Calculated properties

compound	space group	case	theory	remark	result
hexagonal PtVSi	P6$_{3}$/mmc, hexagonal	+0.75% biaxial strain in the (0001) plane	PBEsol	-	total magnetic moment per atom 0.14 μB per atom
tetragonal Ba$_{2}$TiPbO$_{6}$	P4/mmm, tetragonal	-	MACE-MPA-0 (machine-learned potential)	-	formation energy from the elements -2.49 eV/atom
orthorhombic Pd$_{3}$Cu$_{3}$Sn$_{2}$	Pmm2, orthorhombic	-	PBEsol	-	density 10.45 g/cm^3; average nearest-neighbor distance 2.704 Å; unit cell dimension a 4.372 Å; b 5.664 Å; lattice constant c 4.796 Å; mean distance between the palladium site and the 12 closest atoms 2.762 Å
Rb3Fe2O4	Fdd2	-	PBE+U	-	total magnetic moment per atom 1.00 μB per atom
La2MnFeSi2	P-4m2	-	PBEsol	-	formation energy from the elements -0.56 eV/atom
monoclinic Al$_{3}$PAsSb	Cm, monoclinic	-	PBE	-	mean distance between the aluminum site and the 4 closest atoms 2.523 Å
monoclinic TiIrO$_{4}$	P2$_{1}$/c, monoclinic	-	PBEsol	-	DOS within ~0.4 eV of E$_{F}$ 0.380 states/eV per atom
monoclinic CdZnNb$_{2}$S$_{7}$	C2, monoclinic	+1.5% biaxial strain in the (001) plane, other dimensions held	optB88-vdW	-	hole effective mass m$_{h}$* harmonically averaged over directions 0.580 mₑ
ordered Ti$_{0.5}$Zr$_{0.5}$BiBr	-	atomically thin sheet	MACE-MPA-0 (machine-learned potential)	-	formation energy from the elements -0.62 eV/atom
cubic PdAu$_{3}$	Pm$\bar{3}$m, cubic	on the lattice of NiAu3	PBE	doubtful	average v$_{F}$ 9.207 10⁵ m/s
trigonal Co$_{3}$PdNi$_{2}$	P3m1, trigonal	-	revPBE	-	formation energy from the elements 0.07 eV/atom
tetragonal La$_{3}$Ti$_{3}$Al$_{2}$C$_{2}$	P4mm, tetragonal	-	PBE	-	unit cell dimension a 4.527 Å; lattice constant c 9.955 Å; density 5.196 g/cm^3; average nearest-neighbor distance 2.364 Å
monoclinic Na$_{4}$FeO$_{3}$	Cc, monoclinic	+2% uniaxial strain along [001], other dimensions held	r2SCAN	-	computed band-gap energy 0.91 eV
cubic GeHfO$_{3}$	Pm$\bar{3}$m, cubic	-	PBEsol	-	density 7.355 g/cm^3; average nearest-neighbor distance 2.205 Å; unit cell dimension a 4.072 Å; mean distance between the hafnium site and the 6 closest atoms 2.036 Å
trigonal WReS$_{2}$Te$_{2}$	P3m1, trigonal	-	r2SCAN+rVV10	-	Fermi-level density of states 0.602 states/eV per atom
orthorhombic Cr$_{3}$B$_{4}$	Immm, orthorhombic	+1% biaxial strain in the (001) plane	PBE	-	DOS within ~0.2 eV of E$_{F}$ 0.704 states/eV per atom; total energy per atom referenced to zero strain 3.074 meV per atom; average of the two in-plane principal stresses (tension taken as positive) 6.025 GPa